{"formula": "ZrO2 with the monoclinic P21/c structure, Zn acceptors on 9.38% of the cation sublattice, O-site vacancies (4.69%) providing charge compensation", "case": "stress-free, one quasi-random Zr29Zn3O61 cell", "xc": "r2SCAN+rVV10", "remark": "not checked against measurements", "shortest edge of the pseudocubic cell [Å]": 5.149, "middle edge of the pseudocubic cell [Å]": 5.159, "longest edge of the pseudocubic cell [Å]": 5.307}
{"formula": "gaseous IrOCl2", "case": "name: dichlorooxoiridium", "xc": "ωB97X-D3(BJ)", "Hirshfeld charge on the Ir atom [e]": 0.38, "Hirshfeld charge on the O atom [e]": -0.17, "Hirshfeld charge on each Cl atom [e]": -0.10, "Hirshfeld spin population on the Ir atom": 0.58, "Hirshfeld spin population on the O atom": 0.37, "Hirshfeld spin population on each Cl atom": 0.02}
{"formula": "C-alloyed polar Pca2₁ ZrO2 with C on 6.25% of cation sites", "case": "stress-free, one quasi-random Zr30C2O64 cell, uniform polarization reversal through the tetragonal structure", "xc": "r2SCAN+rVV10", "remark": "not checked against measurements; the tetragonal structure is distorted", "switching barrier [meV per formula unit]": 102.9, "energy of the reversed state relative to the start, with the dopants left in place [meV per formula unit]": -0.6, "spontaneous polarization (half the charge switched along c) [μC/cm²]": 49.7}
{"formula": "reaction ScCp3(g) + 5/2 [AlCl3]2(g) + 8 H2(g) → Al3Sc(s) + 2 AlCp(g) + CpH(g) + 15 HCl(g)", "xc": "ωB97M-V with measured sublimation enthalpies and rev-vdW-DF2's formation energy of the solid", "remark": "this method missed its lab check", "reaction enthalpy at 298 K [eV]": 21.69}
{"formula": "the gas-phase dissociation Ga(vinyl)⁻ → Ga + C2H3⁻", "xc": "ωB97M-V//ωB97X-D3(BJ)", "remark": "not checked against measurements; more diffuse functions might bind the anion more; the ion is at best metastable", "dissociation energy at 0 K [eV]": 2.33}
{"formula": "Cu", "sg": "Fm-3m", "case": "P–vacancy complex", "xc": "r²SCAN", "remark": "not checked against measurements", "log10 of the vacancies per host atom needed to trap half of the P (100 °C)": -47.1, "log10 of the vacancies per host atom needed to trap half of the P (400 °C)": -26.0, "log10 of the vacancies per host atom needed to trap half of the P (800 °C)": -16.2}
{"formula": "the intermediate in the aqueous cleavage of the Si-O bond of Si(OH)3-OSi(OH)3 (a cluster model of SiO2) by F⁻", "case": "6 further explicit waters, etchant at 1 mol/L, associative path; at this point: adduct", "xc": "B3LYP-D4/C-PCM", "Si-O distance (bond to the leaving group) [Å]": 1.663, "Si-F distance (new bond) [Å]": 1.795, "angle between the new bond and the bond to the leaving group [degrees]": 89}
{"formula": "a-TiO2 with an OH site density of 4.1 sites/nm²", "case": "reaction O-H* + MoO2Cl2 → O-MoO2Cl* + HCl at a full inhibitor layer of butanethiol (bound by BuSH + OH* → C4H9S* + H2O; 2.7 per nm²), 1.46 nm² cell", "xc": "ωB97M-V//r2SCAN+rVV10", "remark": "not checked against measurements; one patch of a glass that a learned potential made", "reaction energy (from the separated reactants to the adsorbed products) [eV]": -0.67}
{"formula": "α-quartz SiO2", "sg": "P3_221", "case": "He(i) defect, in the lowest form on its migration path", "xc": "GGA-PBEsol", "remark": "not checked against measurements", "relaxation volume (charge 0) [Å³]": 10.5}
{"formula": "rutile TiO2 with 2 Y for Ti and 1 O vacancy in 8 formula units", "case": "lowest arrangement found, (110) film at 0% biaxial strain, space group Imm2, the ideal rutile cell's axes a ≤ b, single domain at 0 K and fixed strain", "xc": "GGA-PBEsol", "remark": "the same calculation in r2SCAN+rVV10 missed its lab check; for one orientation of the dopants; undoped rutile TiO2 comes out much too soft", "lowest principal static permittivity": 14.1, "middle principal static permittivity": 45.4, "highest principal static permittivity": 46.4}
{"formula": "single gas-phase pair of neutral Ne and Te atoms", "case": "lowest electronic state found, relative to the separate atoms", "xc": "scalar-relativistic PBE0", "remark": "not checked against measurements", "interaction energy (3 Å apart) [eV]": 0.073, "interaction energy (3.25 Å apart) [eV]": 0.025}
{"formula": "reaction AlH* → Al* + H* on Al-terminated θ-CuAl2(001)", "xc": "r2SCAN+rVV10//rev-vdW-DF2", "remark": "the same calculation in rev-vdW-DF2 missed its lab check", "activation barrier from the adsorbed reactant [eV]": 0.55}
{"formula": "amorphous InGaZnO4 with a low mass density of 4.75 g cm⁻³", "case": "In atom (bonded to 5 O; 3.88 Å from the defect) at an O vacancy holding one H (charge +1; as H on metal; the missing O was bonded to 2 In, 1 Ga and 1 Zn; nearest metals Zn at 2.1 Å, Ga at 2.2 Å, In at 2.6 Å, In at 2.7 Å and Ga at 3.3 Å)", "xc": "LAK on r2SCAN geometries", "remark": "such values missed their lab check, which had only other elements; a learned potential made the glass; the sign means little, as η is near 1", "quadrupole coupling C_Q of ¹¹⁵In [MHz]": -181}
{"formula": "monoclinic HfO2", "sg": "P21/c", "case": "interstitial Co, charge +2, spin 1/2, about Ci symmetry, nucleus: O with 4 Hf at 2.17 to 2.23 Å, 3.1 Å from the atom with the most spin, mean of 2 alike", "xc": "HSE", "isotropic ¹⁷O hyperfine coupling a [MHz]": -0.36, "axial ¹⁷O hyperfine coupling b (A∥ = a + 2b) [MHz]": -0.56, "quadrupole coupling eQVzz/h of ¹⁷O [MHz]": -0.63, "field-gradient asymmetry η": 0.73, "net spin on the atom (in its Voronoi cell) [electrons]": 0.001, "net p spin on the atom (in its PAW sphere) [electrons]": 0.001}
{"formula": "Zr2Ni7", "sg": "C2/m", "case": "r2SCAN structure, axes a < c < b", "xc": "HSE06 + Boltzmann transport with a constant mean free path", "remark": "not checked against measurements", "transverse orbital magnetoresistance Δρ/ρ (averaged over three axes, with field times mean free path at 100 T nm) [%]": 2.4, "transverse orbital magnetoresistance Δρ/ρ (averaged over three axes, with field times mean free path at 1000 T nm) [%]": 60, "longitudinal orbital magnetoresistance Δρ/ρ (averaged over three axes, with field times mean free path at 100 T nm) [%]": 1.2, "longitudinal orbital magnetoresistance Δρ/ρ (averaged over three axes, with field times mean free path at 1000 T nm) [%]": 21}
{"formula": "SiHF3 adsorbate on CoSi2(111), Si-terminated", "xc": "optB88-vdW//rev-vdW-DF2", "remark": "the same calculation in rev-vdW-DF2 missed its lab check on binding energies", "harmonic free energy of adsorption at 10 Pa (200 °C) [eV]": 0.83, "harmonic free energy of adsorption at 10 Pa (300 °C) [eV]": 1.04, "harmonic free energy of adsorption at 10 Pa (400 °C) [eV]": 1.25}
{"formula": "single S atom on freestanding graphene with a pore formed by removing one C₆ ring and replacing the 6 edge atoms with O", "xc": "rev-vdW-DF2 on r2SCAN+rVV10 geometries", "remark": "r2SCAN+rVV10 missed the one such barrier measured; partly strain, at r2SCAN+rVV10's lattice constant", "energy relative to the free atom (at the transition state for passing through) [eV]": -0.01}
{"formula": "the gas-phase reaction SbMe2(NCO) → SbMe2 + NCO", "xc": "ωB97M-V//PBE0-D3(BJ)", "remark": "not checked against measurements", "bond dissociation enthalpy at 298 K [kJ/mol]": 339.6, "Gibbs energy of reaction at 298 K and 1 bar [kJ/mol]": 293, "Gibbs energy of reaction at 500 K and 1 bar [kJ/mol]": 259, "Gibbs energy of reaction at 700 K and 1 bar [kJ/mol]": 226}
{"formula": "RuO4* → RuO3* + O* on Ru(0001) precovered with 11.8 H/nm²", "case": "1.02 nm² cell", "xc": "harmonic transition-state theory on r2SCAN+rVV10//rev-vdW-DF2", "remark": "the same calculation in rev-vdW-DF2 missed its lab check on clean surfaces' barriers; it may split as it lands; may be too fast, as any rise to the separated fragments isn't counted", "log10 of the forward rate constant in s⁻¹ (200 °C)": 9.4, "log10 of the forward rate constant in s⁻¹ (300 °C)": 9.9, "log10 of the forward rate constant in s⁻¹ (400 °C)": 10.3}
{"formula": "a (100) superlattice of rutile TiO2 and SnO2", "case": "5 and 1 cation planes in turn, stress-free, space group P2, the ideal rutile cell's axes", "xc": "GGA-PBEsol", "remark": "not checked against measurements; the rutile cell can't hold a distortion that may lower it", "lattice constant a [Å]": 4.632, "lattice constant b [Å]": 4.623, "lattice constant c [Å]": 2.987, "volume per formula unit [Å³]": 31.98}
{"formula": "Al2O3-covered, indium-terminated InP(001)", "case": "Al atom (bonded to 4 O at 1.75 to 1.84 Å; 1.1 Å into the amorphous Al2O3 from the interface) in a stack", "xc": "r2SCAN ΔSCF on HSE06 geometries", "remark": "atoms' shifts narrowly missed their lab check; one small model of the interface; the frozen core made Al's shifts 12% off in test molecules", "core-level Al 2p binding-energy shift (relative to the mean line inside the amorphous Al2O3) [eV]": -0.21}
{"formula": "amorphous In-Ga-Zn oxide (In:Ga:Zn = 2:1:1)", "case": "O atom (bonded to 2 In and 1 Zn; 1.97 Å from the defect) at interstitial H (charge -1; as a hydroxyl; nearest metals Ga at 2.4 Å, In at 2.7 Å, In at 2.9 Å, Zn at 2.9 Å and In at 3.1 Å)", "xc": "HSE06 on r2SCAN geometries", "remark": "such values missed their lab check; a learned potential made the glass; the structure isn't a minimum in HSE06; it may ionize in a larger cell; metals trap two of the electrons, and in HSE06 such forms are almost never as stable as charge +1; includes a lasting rearrangement of the glass", "quadrupole coupling C_Q of ¹⁷O [MHz]": 4.92}
{"formula": "the gas-phase ion-pair formation e⁻ + TaCl5(thf) → TaCl5⁻ + THF⁺ + e⁻", "case": "thf: tetrahydrofuran", "xc": "PBE0-D3(BJ)//ωB97X-D3(BJ)", "remark": "not checked against measurements", "thermochemical threshold energy at 0 K [eV]": 7.61}
{"formula": "amorphous Al2O3 with 7.2 F per nm²", "case": "surface Al atom (bonded to 4 O and F, and to F of the adsorbate; 1.7 Å below the adsorbate-free surface's top heavy atom) beside intact adsorbed XeF2, coverage 0.90 per nm²", "xc": "PBEsol ΔSCF on r2SCAN+rVV10 geometries", "remark": "its lab check passed, but had no case like this; one small patch, and a learned potential made the glass; the surface is metastable, as it has a lower form; at best metastable, as a reacted form is lower", "core-level Al 2p3/2 binding-energy shift (relative to the substrate's own line) [eV]": 0.69}